Compound, System, Method, Remark, Result
"elementary step CH3CH2I* ⟶ C2H5* + I* on a Ru(0001) surface precovered with trimethylenemethane, C(CH2)3, at 2.9 nm⁻²", "1.02 nm² cell, tmm: trimethylenemethane", harmonic transition-state theory on r2SCAN+rVV10//rev-vdW-DF2, the same calculation in rev-vdW-DF2 missed its lab check on clean surfaces' barriers, "log10 of the forward rate constant in s⁻¹ at 200 °C 4.7; log10 of the forward rate constant in s⁻¹ at 300 °C 5.9; log10 of the forward rate constant in s⁻¹ at 400 °C 6.8; log10 of the reverse rate constant in s⁻¹ at 300 °C, per site at unit coverages -10.7; base-10 logarithm of the reaction probability per incident gas molecule at 300 °C, if not blocked by the layer -7.1"
the reaction CH2N* → CH2* + N* on Co/Si-terminated CoSi2(110), -, harmonic transition-state theory on r2SCAN+rVV10//rev-vdW-DF2, the same calculation in rev-vdW-DF2 missed its lab check on barriers, "log10 of the forward rate constant in s⁻¹ at 200 °C 0.8; log10 of the forward rate constant in s⁻¹ at 300 °C 2.9; log10 of the forward rate constant in s⁻¹ at 400 °C 4.4; log10 of the reverse rate constant in s⁻¹ at 300 °C, per site at unit coverages -1.0"
chd* → cyclo[CH2CHCHCHCHCH]* + H* on the (111) facet of Rh precovered with 9.9 F per square nanometre, "1.01 nm² cell, chd: 1,3-cyclohexadiene", harmonic transition-state theory on RPBE//rev-vdW-DF2, "may be too fast, as any rise to the separated fragments isn't counted", log10 of the forward rate constant in s⁻¹ at 200 °C 12.3; log10 of the forward rate constant in s⁻¹ at 300 °C 12.5; log10 of the forward rate constant in s⁻¹ at 400 °C 12.6
the reaction (Cp)* → cyclo[CCHCHCHCH]* + H* on Ir(111) precovered with 3.9 N per nm², 1.03 nm² cell, harmonic transition-state theory on RPBE//rev-vdW-DF2, -, "log10 of the forward rate constant in s⁻¹ at 200 °C 4.0; log10 of the forward rate constant in s⁻¹ at 300 °C 5.8; log10 of the forward rate constant in s⁻¹ at 400 °C 7.1; log10 of the reverse rate constant in s⁻¹ at 300 °C, per site at unit coverages 8.4"
reaction AlH3(N(CH3)3)* → AlH2(N(CH3)3)* + H* on Mo(110) precovered with 14.3 Al per nm², 1.12 nm² cell, harmonic transition-state theory on optB88-vdW//rev-vdW-DF2, "the same calculation in rev-vdW-DF2 missed its lab check on clean surfaces' barriers; may be too fast, as any rise to the separated fragments isn't counted", log10 of the forward rate constant in s⁻¹ at 200 °C 10.2; log10 of the forward rate constant in s⁻¹ at 300 °C 10.8; log10 of the forward rate constant in s⁻¹ at 400 °C 11.2; log10 of the reactive sticking coefficient at 300 °C 0.0
CH3CHCH2N(CH3)CH3* → CH3CHCHN(CH3)CH3* + H* on the Ni/Si-terminated NiSi(010) surface (lattice parameters b < a < c), -, harmonic transition-state theory on r2SCAN+rVV10//rev-vdW-DF2, the same calculation in rev-vdW-DF2 missed its lab check on barriers; a much lower path may exist, "log10 of the forward rate constant in s⁻¹ at 200 °C 1.2; log10 of the forward rate constant in s⁻¹ at 300 °C 3.6; log10 of the forward rate constant in s⁻¹ at 400 °C 5.2; log10 of the reverse rate constant in s⁻¹ at 300 °C, per site at unit coverages 3.7"
reaction Ru(tmm)(CO)3* → Ru(tmm)(CO)2* + CO* on Al-terminated RuAl(100) precovered with 3.1 CH3CH(CH2)CH3 per nm², "1.61 nm² cell, tmm: trimethylenemethane", harmonic transition-state theory on rev-vdW-DF2, "this method missed its lab check on clean surfaces' barriers; may be too fast, as any rise to the separated fragments isn't counted", log10 of the forward rate constant in s⁻¹ at 200 °C 7.2; log10 of the forward rate constant in s⁻¹ at 300 °C 7.9; log10 of the forward rate constant in s⁻¹ at 400 °C 8.4
the reaction SiH4* → SiH3* + H* on Co/Si-terminated CoSi(100) precovered with 4.3 PF3 per nm², 1.17 nm² cell, harmonic transition-state theory on RPBE//rev-vdW-DF2, -, "log10 of the forward rate constant in s⁻¹ at 200 °C 11.2; log10 of the forward rate constant in s⁻¹ at 300 °C 11.5; log10 of the forward rate constant in s⁻¹ at 400 °C 11.7; log10 of the reverse rate constant in s⁻¹ at 300 °C, per site at unit coverages 12.7; base-10 logarithm of the reaction probability per incident gas molecule at 300 °C, if not blocked by the layer -2.6"